Crystal; Case; Method; Remark; Result; experiment
cuprite (Cu2O); under biaxial strain of +4.5% in the (001) plane, other dimensions fixed; rigid-ion Morse (force field); without LO-TO splitting; highest optical phonon frequency at Γ 538 cm^-1; unstrained Cu2O (Pn-3m): highest zone-centre phonon = 79 meV (Γ4- (Γ15-) mode)
wurtzite AlSb; -; HSE06@PBE; -; computed energy gap 1.59 eV; AlSb (phase not stated): band gap = 1.6 eV (indirect, approximate absorption edge, optical absorption)